Simulation summary

Q: What does GGA-PBEsol give for trigonal Cs2NaTa3O9 (No. 164) (remark: doubtful)?
A: The orientationally averaged effective hole mass (harmonic average) is 1.451 m0.

Q: What does PBEsol+D3 give for trigonal Ga5AlP4Sb2 (No. 156)?
A: The formation enthalpy is -0.3 eV/atom.

Task: estimate the MACE-MPA-0 (machine-learned potential) result for rhombohedral Hf6Zn7 (No. 166).
Answer: minimum optical phonon frequency ω_min at the Γ point (imaginary modes negative) 55.12 1/cm

Task: estimate the DFT-LDA result for orthorhombic Al4N2AsSb (No. 25) (+2% equibiaxial strain in (100), other strain components zero).
Answer: near-Fermi-level density of states (DOS, window half-width ≈ 0.2 eV) 0.229 states/eV per atom

Q: What does optB88-vdW give for RuB (P-6m2) (-0.8% uniaxial strain along [11-20])?
A: The near-Fermi-level density of states (DOS, window half-width ≈ 0.2 eV) is 0.286 states/eV per atom, the average Fermi velocity is 6.452 10⁵ m/s, the ΔE vs. the undeformed cell is 0.824 meV/atom and the stress along the uniaxial loading direction (positive for tension) is -3.378 GPa.

Task: estimate the SevenNet-0 (machine-learned potential) result for monoclinic In5Ga3As8 (No. 12).
Answer: minimum optical phonon frequency ω_min at the Γ point (imaginary modes negative) 39.47 1/cm

Task: estimate the LDA+U result for trigonal MnSe (No. 164) (+1% (0001) biaxial strain).
Answer: magnetic moment 0.0 Bohr magnetons per atom

Task: estimate the GGA-PBEsol result for orthorhombic Fe4Co4PtNi (No. 38) (ε_[001] = -1.5%, uniaxial).
Answer: d_max from Fe to its first coordination shell 2.563 angstrom and average lateral strain 0.542 %

Q: What does MACE-MPA-0 (machine-learned potential) give for monoclinic Cd6STe5 (No. 12)?
A: The arithmetic mean of the Voigt and Reuss shear moduli is 11.69 GPa, the Young's modulus E in the Hill approximation is 30.23 GPa, the polycrystalline Poisson's ratio ν (Hill average) is 0.293, the isotropic aggregate VP is 2.482 km s⁻¹, the transverse wave speed cT in a polycrystalline solid is 1.343 km s⁻¹ and the Debye temperature ΘD from the average sound velocity is 145.7 K.

Q: What does GAM give for orthorhombic Mg2PbSnSe4 (No. 25)?
A: The formation enthalpy is -0.5 eV/atom.

Task: estimate the r²SCAN result for orthorhombic LiCuAg3Zn4 (No. 44) (+1.5% equibiaxial strain in (010), other strain components zero).
Answer: computed band gap Eg 0.0 eV

Q: What does HISS give for tetragonal Sc2CoAl (No. 123)?
A: The near-Fermi-level density of states (DOS, window half-width ≈ 0.2 eV) is 0.329 states/eV per atom, the spin polarization near EF is -0.36 % and the largest on-site spin moment is 1.723 Bohr magnetons.

Task: estimate the rVV10 result for Zr2Al3 (Fdd2).
Answer: near-Fermi-level density of states (DOS, window half-width ≈ 0.2 eV) 0.582 states/eV per atom

Q: What does GGA-PBEsol give for tetragonal MnCo3Ga4 (No. 123)?
A: The volume per atom is 12 Å³/atom.

Task: estimate the HSE result for Ta4CrW3N4 (I4mm) (+1.5% biaxial strain in the (001) plane).
Answer: near-Fermi-level density of states (DOS, window half-width ≈ 0.4 eV) 0.240 states/eV per atom, ΔE vs. the undeformed cell 11.80 meV/atom and mean in-plane stress (negative in compression) 10.30 GPa

Task: estimate the HSE result for orthorhombic Co3Ni3Ru2 (No. 47) (remark: doubtful: it includes the strain energy of another functional's geometry).
Answer: formation enthalpy 0.0 eV/atom